Computed values

Q: What does r²SCAN+rVV10 give for one Mo atom on free-standing monolayer 1H-WSe2 with one W vacancy (where it lands from above, in a periodic sheet of 80 atoms)?
A: The highest filled level relative to the vacuum (on the atom's side) is -4.77 eV and the lowest empty level relative to the vacuum (on the atom's side) is -4.21 eV.

Task: estimate the HSE06+rVV10 on r²SCAN+rVV10 geometries result for free-standing monolayer GaSe with one Se vacancy in the upper face (in a periodic sheet of 63 atoms).
Answer: highest filled level relative to the vacuum (upper face) -6.02 eV and lowest empty level relative to the vacuum (upper face) -3.80 eV

Task: estimate the r²SCAN+rVV10 result for one Al atom on free-standing pristine monolayer 1H-MoS2, at 2% biaxial tension (where it lands, in a periodic sheet of 81 atoms) (remark: the spin state depends on the k-mesh).
Answer: highest filled level relative to the vacuum (on the atom's side) -4.62 eV and lowest empty level relative to the vacuum (on the atom's side) -4.54 eV

Q: What does HSE06+rVV10 on r²SCAN+rVV10 geometries give for single Ni adatom on a free-standing pristine 1T-PtSe2 monolayer (adsorption site, 48-atom periodic sheet)?
A: The highest filled level relative to the vacuum (on the atom's side) is -5.45 eV and the lowest empty level relative to the vacuum (on the atom's side) is -4.43 eV.

Q: What does HSE06+rVV10 on r²SCAN+rVV10 geometries give for one Zr atom on a free-standing h-BN monolayer with a four-atom vacancy (one N atom plus its three nearest neighbors removed) (adsorption site, 68-atom periodic sheet)?
A: The highest filled level relative to the vacuum (on the atom's side) is -6.38 eV and the lowest empty level relative to the vacuum (on the atom's side) is -5.21 eV.

Task: estimate the r²SCAN+rVV10 result for Cu/1H-WSe2 monolayer with one upper-face Se monovacancy (one Cu atom, no substrate) (at the site where it settles coming from above, 80 atoms per repeat unit of the sheet).
Answer: highest filled level relative to the vacuum (on the atom's side) -4.57 eV and lowest empty level relative to the vacuum (on the atom's side) -4.15 eV

Task: estimate the r²SCAN+rVV10 result for Cd adatom on freestanding h-BN monolayer with one missing hexagonal ring (six atoms) (adsorption site, 66-atom periodic sheet).
Answer: highest filled level relative to the vacuum (on the atom's side) -5.15 eV and lowest empty level relative to the vacuum (on the atom's side) -3.84 eV

Task: estimate the HSE06+rVV10 on r²SCAN+rVV10 geometries result for one In atom on a free-standing h-BN monolayer with a four-atom vacancy (one N atom plus its three nearest neighbors removed) (adsorption site, 68-atom periodic sheet).
Answer: highest filled level relative to the vacuum (on the atom's side) -6.39 eV and lowest empty level relative to the vacuum (on the atom's side) -5.42 eV

Q: What does HSE06+rVV10 on r²SCAN+rVV10 geometries give for one Mo atom on free-standing monolayer 1H-MoS2 with a vacancy of one Mo and three of its S neighbours (cut from the upper face) (at the site where it settles coming from above, 77 atoms per repeat unit of the sheet)?
A: The highest filled level relative to the vacuum (on the atom's side) is -6.10 eV and the lowest empty level relative to the vacuum (on the atom's side) is -5.00 eV.

Task: estimate the HSE06+rVV10 on r²SCAN+rVV10 geometries result for free-standing monolayer 1H-MoS2 with two S vacancies, one in each face and as close as they can be (79-atom periodic supercell).
Answer: highest filled level relative to the vacuum -6.38 eV and lowest empty level relative to the vacuum -4.70 eV

Q: What does HSE06+rVV10 on r²SCAN+rVV10 geometries give for 1T-HfSe2 monolayer, free-standing, with one top-side Se point vacancy and one Fe atom (at the site where it settles coming from above, 47 atoms per repeat unit of the sheet)?
A: The highest filled level relative to the vacuum (on the atom's side) is -5.02 eV and the lowest empty level relative to the vacuum (on the atom's side) is -4.66 eV.

Q: What does r²SCAN+rVV10 give for single Na adatom on a free-standing pristine 1T-HfSe2 monolayer (adsorption site, 48-atom periodic sheet) (remark: the spin state depends on the k-mesh)?
A: The highest filled level relative to the vacuum (on the atom's side) is -4.25 eV and the lowest empty level relative to the vacuum (on the atom's side) is -4.18 eV.